Simulation summary

DFT-PBEsol run on AgInSTe [R3m], neutral silver-on-sulfur antisite defect (AgS), 28 atoms per supercell finished: average nearest-neighbor outward relaxation at the defect site = 0.060 Å, maximum atomic displacement in the host lattice = 0.152 Å
DFT-PBEsol run on Hf₂Zr₂C₃N [R-3m], neutral carbon monovacancy (VC) (next to 6 Zr), 32 atoms per supercell finished: average nearest-neighbor outward relaxation at the defect site = 0.065 Å, maximum atomic displacement in the host lattice = 0.065 Å
DFT-PBEsol run on InGaN2 [P-4m2], neutral Ga vacancy, 32-atom cell finished: average nearest-neighbor outward relaxation at the defect site = 0.323 Å, maximum atomic displacement in the host lattice = 0.325 Å
DFT-PBEsol run on tr3-calcium disilicide, neutral silicon monovacancy (VSi), 48-atom simulation cell, -1.2% equibiaxial strain parallel to (0001) finished: average nearest-neighbor outward relaxation at the defect site = -0.119 Å, maximum atomic displacement in the host lattice = 0.122 Å